We ran HSE06 on r2SCAN geometries on a Zn atom (with a share of the trapped electrons; neighbours O at 1.97, 1.98 and 2.10 Å; nearest metal Ga at 2.34 Å; 3.58 Å from the defect) at interstitial H (charge -1; as a hydroxyl; nearest metals In at 2.5 Å, Ga at 2.6 Å, In at 2.8 Å, In at 2.8 Å and Zn at 2.9 Å) in amorphous InGaZnO4 of low density (5.53 g/cm³) (remark: such values missed their lab check; a learned potential made the glass; it may ionize in a larger cell; metals trap two of the electrons, and in HSE06 such forms are almost never as stable as charge +1) and found that its electric quadrupole interaction constant C_Q(⁶⁷Zn) is 21.2 MHz and its electric field gradient asymmetry parameter is 0.68.
We ran RPBE//rev-vdW-DF2 on the reaction of gaseous WCl6 with 5/2 Si2H6(g) to give solid WSi2, 3 SiCl2(g) and 15/2 H2(g) (remark: this method missed its lab check, putting depositions too far uphill) and found that its ΔE_rxn (electronic) is -0.72 eV, its Gibbs free energy change at 200 °C for gaseous reactants and products each at 1 bar is -5.22 eV, its Gibbs free energy change at 300 °C for gaseous reactants and products each at 1 bar is -6.06 eV and its Gibbs free energy change at 400 °C for gaseous reactants and products each at 1 bar is -6.91 eV.
When an O atom (bonded to 1 In and 2 Ga at 1.85 to 2.10 Å) in In-Ga-Zn oxide (amorphous, 2:2:1 metal atomic ratio) (non-defective cell, melt-quench realization 3) is calculated with r²SCAN (remark: such values missed their lab check; a learned potential made the glass), the NQCC C_Q for ¹⁷O is 5.40 MHz and the electric field gradient asymmetry parameter is 0.55.
When Ce replacing Mg (Ce_Mg) in B1 MgO is calculated with HSE, the shortest Ce–O bond length, q = +2 is 2.18 Å, the off-center displacement of Ce (charge state +2) is 0.00 Å, the shortest Ce–O bond length, q = +1 is 2.25 Å and the off-center displacement of Ce (charge state +1) is 0.00 Å.
When an O atom (bonded to 2 In, 1 Ga and 1 Zn; to 1 In, 1 Ga and 1 Zn without the defect; 3.11 Å from the defect) at interstitial H (charge -1; as a hydroxyl; nearest metals In at 2.7 Å, In at 2.8 Å, In at 2.9 Å, Ga at 2.9 Å and Ga at 2.9 Å) in amorphous In-Ga-Zn oxide (In:Ga:Zn = 2:1:1) is calculated with r²SCAN (remark: such values missed their lab check; a learned potential made the glass; metals trap two of the electrons, and in HSE06 such forms are almost never as stable as charge +1; includes a lasting rearrangement of the glass), the NQCC C_Q for ¹⁷O is -2.40 MHz and the electric field gradient asymmetry parameter is 0.69.
When an O atom (bonded to 1 Ga and 3 Zn; 3.73 Å from the defect) at interstitial H (charge -1; as H on metal; nearest metals Zn at 1.7 Å, Zn at 1.8 Å, Ga at 2.5 Å, Zn at 3.1 Å and Ga at 3.3 Å) in amorphous Ga-Zn oxide (Ga:Zn = 1:1) is calculated with r²SCAN (remark: such values missed their lab check; a learned potential made the glass; usually not the lowest form at this charge), the NQCC C_Q for ¹⁷O is 2.76 MHz and the electric field gradient asymmetry parameter is 0.75.
We ran PBE0-D3(BJ)/SMD//B3LYP-D4 on OH⁻ attack on a Si(NH2)3-CH2SiH3 cluster representing SiCN with Si–C bond rupture in aqueous medium (with 3 extra explicit water molecules and 1 M etchant, via an associative route) (remark: this method missed its lab check) and found that its Gibbs energy of activation at 25 °C taken as the largest increase from the reactants or any preceding minimum is 103.9 kJ/mol and its log₁₀(k_TST/s⁻¹) per bond (25 °C, [etchant] = 1 M) is -5.4.
When a Cl atom (in ClIn; bonded to In, and to Ru of the surface) of reacted InCl3 (split into ClIn (on Ru) and 2 × Cl (on Al and Ru)) on clean RuAl(110) slab (adsorption density 1.00 nm⁻²) is calculated with r2SCAN ΔSCF on r2SCAN+rVV10 geometries (remark: its lab check passed, but had no case like this; other products may be lower), the Cl 2p3/2 BE (vs. EF, one-point calibration to experiment) is 198.12 eV.